Compound  Space group  Case  expt.  Functional  Remark  Result
TiZn2  P6_3/mmc, no. 194  -1.5% strain along the [11-20] axis, no transverse cell relaxation  -  PBE  -  density of states within about 0.4 eV of the Fermi energy 0.668 states/eV per atom; spin polarization ratio near the Fermi energy -12.11 %; maximum local spin moment 0.887 μB; E_strain 2.520 meV atom⁻¹; σ (uniaxial, tension positive) -3.170 GPa
Au2CuSn  P3m1, no. 156  -  -  PBE  -  density ρ 12.53 g cm⁻³; mean NN distance 2.729 Å; cell length a 3.268 Å; c 8.256 Å; average distance from the Au site to its 12 nearest neighbors 3.050 Å
eskolaite (chromia)  -  pressurized to 10 GPa  Cr2O3 (corundum, R-3c) at ambient pressure: ordered moment 2.76 μB (for Cr, extrapolated to 0 K)  SCAN  -  maximum local spin moment 2.682 μB
KCs3BrICl2  P4/mmm, no. 123  -  -  GLLB-SC  doubtful  orientationally averaged effective hole mass (harmonic average) 1.094 mₑ
HfTaTi2O8  Pmmm, no. 47  -  -  PET-OMat-S (machine-learned potential)  -  bulk modulus K 209 GPa
SrPtSb  P-6m2, no. 187  -  -  r2SCAN  -  lowest ω_opt(Γ) (< 0 if imaginary) 74.81 cm⁻¹
NaCl-type cadmium telluride  -  -  CdTe (cubic, F-43m): Debye temperature 162 K (300 K); CdTe (zincblende, F-43m): Poisson's ratio 0.41, longitudinal speed of sound 3.35 km/s, transverse speed of sound 1.7 km/s (300 K)  PBE  -  polycrystalline Poisson's ratio ν (Hill average) 0.325; longitudinal wave velocity of the polycrystalline aggregate 3.228 km s⁻¹; vt (polycrystal) 1.645 km s⁻¹; Debye temperature ΘD from the average sound velocity 179.1 K
Na2MnCl4  Pbam, no. 55  magnetic ordering: ferromagnetic  -  PBE0  -  maximum local spin moment 4.589 μB
KRbSn2O3  R-3m, no. 166  -  -  CHGNet 0.3.0 (machine-learned potential)  -  V/N 24.7 Å³/atom
Ag5LiF6  P-3m1, no. 164  -1% (0001) biaxial strain  -  PBE  -  density of states within about 0.4 eV of the Fermi energy 0.074 states/eV per atom; E_strain 0.735 meV atom⁻¹; mean in-plane stress σ∥ (positive = tensile) -0.545 GPa
Ta3Ge2Si4  C2, no. 5  -2% strain applied along the [100] axis  -  PBE  -  cell length a 4.777 Å; b-axis lattice constant 8.479 Å; c 6.683 Å; density ρ 9.820 g cm⁻³; mean NN distance 2.598 Å; shortest Ta–neighbor distance in the first coordination shell 2.618 Å
Cd2PdIn  F-43m, no. 216  cell parameters taken from Mg2PdIn  -  r2SCAN  -  density of states within about 0.2 eV of the Fermi energy 0.210 states/eV per atom; mean magnitude of the group velocity on the Fermi surface 13.95 10⁵ m/s
In2GaSb3  P-3m1  -  -  MACE-MPA-0 (machine-learned potential)  -  bulk modulus K 47 GPa
LiNbSe3  C2/c  -  -  r2SCAN  -  ΔHf -0.92 eV atom⁻¹
copper gallium telluride  C2/m, no. 12  -  -  PBE  doubtful: it relaxed to a cell whose proportions differ from the given one's by over 8%  density of states within about 0.2 eV of the Fermi energy 0.628 states/eV per atom; mean magnitude of the group velocity on the Fermi surface 6.618 10⁵ m/s
LiLaRu2O6  Imm2  -  -  MACE-MPA-0 (machine-learned potential)  -  shear modulus (VRH average) 43.80 GPa; Young's modulus (Voigt–Reuss–Hill average) 119.9 GPa; polycrystalline Poisson's ratio ν (Hill average) 0.368; longitudinal wave velocity of the polycrystalline aggregate 5.762 km s⁻¹; vt (polycrystal) 2.632 km s⁻¹; Debye temperature ΘD from the average sound velocity 389.5 K
ZrTiSiGe  Pmm2, no. 25  -  -  PBEsol  -  V/N 16.7 Å³/atom
Mg2HfSnO6  R3, no. 146  -  -  r2SCAN  -  V/N 11.3 Å³/atom
Al2SbAs  Pmn2_1, no. 31  -  -  MACE-MPA-0 (machine-learned potential)  -  Debye temperature ΘD from the average sound velocity 298.8 K
MoSe2  -  sheet, +2% uniaxial strain in its plane, at right angles to a shortest lattice vector  -  HSE06  -  valence band maximum below the vacuum level 5.74 eV
Mg3Cd2O5  I4/mmm  -  -  PBEsol+U  -  conduction-band effective mass 0.23 mₑ
In2SeS  R3m, no. 160  +0.75% strain applied along the [0001] axis  -  PBE+D3(BJ)  -  average transverse strain -0.110 %
Cs2Au2Br5I  Fmm2, no. 42  -  -  PBEsol  -  conduction-band effective mass 0.22 mₑ
HfTi3O8  Cm, no. 8  -3.6% (001) biaxial strain  -  PBEsol  -  distance from Ti to its farthest first-shell neighbor 2.119 Å; strain along the (001) plane normal 3.635 %